Computed values

With harmonic transition-state theory on RPBE//rev-vdW-DF2, we obtain for the reaction Ru(Me-amd)2(CO)2* → Ru(Me-amd)2(CO)* + CO* on Ru(0001) precovered with 5.0 CH3 per nm² (1.59 nm² cell, Me-amd: N,N'-dimethylacetamidinate) (remark: any barrier to entering the layer is left out; may be too fast, as any rise to the separated fragments isn't counted) a log10 of the reactive sticking coefficient at 300 °C, neglecting site blocking by the layer of -30.1.
Calculations on Rh(CH$_2$CHCH$_2$)$_3$* → Rh(CH$_2$CHCH$_2$)$_2$(CH$_2$CHCH)* + H* on Rh(111) precovered with 7.6 CO/nm² (1.57 nm² cell) with harmonic transition-state theory on optB88-vdW//rev-vdW-DF2 (remark: the same calculation in rev-vdW-DF2 missed its lab check on clean surfaces' barriers; any barrier to entering the layer is left out; may be too fast, as any rise to the separated fragments isn't counted) yield a log10 of the reactive sticking coefficient at 300 °C, neglecting site blocking by the layer of 0.0.
With harmonic transition-state theory on r2SCAN+rVV10//rev-vdW-DF2, we obtain for Ir(acac)(CO)$_2$_ad → Ir(CH$_3$C(O)CC(CH$_3$)O)(CO)$_2$_ad + H_ad on iridium (211) bearing 6.6 preadsorbed CH$_3$ per nm² (1.82 nm² cell, acac: acetylacetonate) (remark: the same calculation in rev-vdW-DF2 missed its lab check on clean surfaces' barriers; may be too fast, as any rise to the separated fragments isn't counted) a log10 of the reactive sticking coefficient at 300 °C, neglecting site blocking by the layer of 0.0.
With harmonic transition-state theory on RPBE//rev-vdW-DF2, we obtain for *MoO$_2$I$_2$ → *MoOI$_2$ + *O on Mo(321) predosed with silicon to 5.4 atoms nm⁻² (1.11 nm² cell) (remark: may be too fast, as any rise to the separated fragments isn't counted) a base-10 logarithm of the reactive sticking coefficient at 300 °C of 0.0.